YGeSi in Cmcm by v2-sregTM => calculated band gap 0.00 eV
cubic Mn3Ge in No. 221, parallel spin configuration by r2SCAN meta-GGA => net magnetic moment 2.32 μB/atom; vs observed: Mn3Ge (D0_22, I4/mmm): saturation moment per atom = 0.23 μB (298 K, composition Mn3.4Ge)
trigonal In3Al3As2Sb4 in No. 156, constrained to the Ga3Al3As2Sb4 lattice by r2SCAN meta-GGA => mean distance to the nearest neighbour 2.551 Å, mean distance from the In site to its 4 nearest neighbours 2.635 Å
tetragonal Co2PtNiN in No. 123, pressurized to 10 GPa by PBEsol+DMFT => largest lasting moment of a d shell in the paramagnet 0.837 μB, largest instantaneous moment of a d shell 1.614 μB, mass enhancement of the quasiparticles 2.258
trigonal InAl5As3Bi3 in No. 156 by DFT (PBEsol) (remark: without LO-TO splitting) => highest zone-center phonon frequency 349 cm-1
trigonal MnFe2Co4Pd2 in No. 156 by DFT (PBEsol) => net magnetic moment 1.31 μB/atom
monoclinic C5H10N2O2 in No. 15 by HSE06+D3 => density 1.519 g/cm³, mean distance to the nearest neighbour 1.164 Å, lattice constant a 9.741 Å, lattice constant b 7.686 Å, lattice constant c 7.601 Å, β of the conventional cell 90.25 °
cubic Co2GaGe in No. 225, uniaxially strained by +0.75% along [111] by WC => orbital moment of the most magnetic element 0.027 μB
triclinic C18H10Cl2O2S2 in No. 2, pressurized to 4.5 GPa by r²SCAN+D4 (remark: doubtful: the cell isn't fully relaxed) => hole mass (harmonic mean over directions) 2.630 m_e
orthorhombic SbNO in No. 24, uniaxially strained by -4.5% along [001] by DFT (PBEsol) => mean electron effective mass 0.42 m_e
orthorhombic ordered KLi2Sb0.5As0.5 in No. 25, +1.5% biaxial strain parallel to (001) by DFT (PBEsol) => calculated smallest direct gap 0.761 eV
monoclinic BaSrCuAsO in No. 8 by DFT (PBEsol) => bulk modulus 56 GPa